First-principles data

compound & symmetry & system & method & remark & result \\
\hline
Na2ZnSnSe4 & #42 & - & DFT (LDA) & doubtful: it includes the strain energy of another functional's geometry & energy per atom referenced to the I-42m-ordered phase with 100% unlike pairs 16.33 meV/atom \\
TiVSn2S8 & #164 & -3.6% biaxial strain in the (0001) plane, other dimensions held & rVV10 & - & mean density of states in a window of roughly ±0.4 eV centred on E_F 0.278 states/eV per atom; spin polarization around the Fermi energy 50.00 %; maximum spin magnetic moment on a single atom 1.055 μB; E(ε) − E(0) 29.73 meV/atom; mean in-plane stress σ_∥ (positive = tensile) -6.797 GPa \\
FeNi4In5 & #123 & - & MACE-MPA-0 (machine-learned potential) & - & arithmetic mean of the Voigt and Reuss shear moduli 33.49 GPa; VRH-averaged elastic modulus E 91.22 GPa; elastic modulus C11 130.7 GPa; elastic modulus C12 100.7 GPa; elastic modulus C13 100.6 GPa; elastic modulus C33 125.9 GPa \\
Ir3Rh3Pt2Al8 & #42 & Fmm2 order with 57% unlike pairs & LDA+SOC & doubtful: it includes the strain energy of another functional's geometry & formation energy per atom -1.0 eV per atom \\
YCu2Sn2 & #129 & +2% biaxial strain in the (001) plane & DFT (r2SCAN) & - & mean atomic volume 21 Å³ per atom \\
Hf11Mo & #71 & - & PET-MAD-S 1.6 (machine-learned potential) & - & formation energy per atom 0.0 eV per atom \\
LaCu2BiO2Te2 & #8 & - & SOGGA & doubtful: it includes the strain energy of another functional's geometry & formation energy per atom -1.2 eV per atom \\
Ba3IrO6 & C2/m & +1.2% biaxial strain in the (010) plane & hybrid DFT (HSE06) & - & distance from Ir to its farthest first-shell neighbor 1.942 Å; ε_⊥ (normal to the (010) plane) -1.190 % \\
CS2 & P42/mnm & +1.5% biaxial strain in the (001) plane & DD-RSH-CAM & - & theoretical electronic band gap 6.0 eV \\
antimony pentachloride (SbCl5) & #14 & at 2 GPa & r²SCAN+D3(BJ) & - & harmonic average of the effective mass of holes over crystal directions 2.038 m_e \\
ZrNbGa & #139 & +3% uniaxial strain along [110], other dimensions held & mBEEF & - & mean density of states in a window of roughly ±0.2 eV centred on E_F 0.867 states/eV per atom \\
Ca2LuPt7P3 & #119 & - & DFT-PBEsol & - & bulk modulus B_0 164 GPa \\
C14H8O2 & #14 & at 1 GPa & rVV10 & - & effective mass of electrons 2.45 m_e \\
C7H8N4O & #4 & - & rVV10 & - & lowest Γ-point phonon frequency excluding acoustic modes (imaginary reported as negative) 39.30 cm-1 \\
InScB2N4 & #156 & - & hybrid DFT (HSE06) & - & theoretical minimum direct band gap 2.395 eV; median photon energy hν for optical transitions 8.363 eV \\
CaNi3SiGe3O12 & #148 & - & PET-OMat-S (machine-learned potential) & - & mean atomic volume 10 Å³ per atom \\
SrAuPb2Ge & #107 & - & BEEF-vdW & - & theoretical electronic band gap 0.0 eV \\
Cd3Zn3SSe5 & #156 & - & Stillinger-Weber (force field) & - & elastic modulus C44 27.39 GPa; Poisson's ratio from the Hill-averaged bulk and shear moduli 0.284; longitudinal sound speed in the polycrystalline material 4.421 km s⁻¹; polycrystalline transverse sound velocity 2.428 km s⁻¹; θ_D from elastic constants 277.2 K \\
SnP2 & #205 & - & DFT-PBEsol & - & mean density of states in a window of roughly ±0.4 eV centred on E_F 0.229 states/eV per atom; arithmetic mean of the Voigt and Reuss shear moduli 36.16 GPa; VRH-averaged elastic modulus E 93.55 GPa; elastic modulus C11 120.8 GPa; elastic modulus C12 52.97 GPa; elastic modulus C44 37.75 GPa \\
Hg2Zn5Te7 & #119 & - & DFT (r2SCAN) & - & lowest Γ-point phonon frequency excluding acoustic modes (imaginary reported as negative) 13.84 cm-1 \\
La2NiP & #62 & - & DFT-PBEsol & - & formation energy per atom -0.9 eV per atom \\
LaFeSe3 & #62 & spins alternating (010) planes & DFT-PBEsol & - & mean density of states in a window of roughly ±0.4 eV centred on E_F 0.821 states/eV per atom; maximum spin magnetic moment on a single atom 2.479 μB; ΔE relative to the FM-initialized calculation 14.55 meV per Fe atom \\
In3Al2Sb3As2 & #8 & -1% biaxial strain in the (001) plane & hybrid DFT (HSE06) & - & theoretical electronic band gap 0.8 eV \\
Cu2ZnSnS2Se2 & #5 & - & DFT-PBEsol & - & mean atomic volume 21 Å³ per atom \\